cubic HfRuRhGa (F-43m), +3% biaxial strain in the (001) plane / PET-OMat-S (machine-learned potential) / volume per atom 16 Å3/atom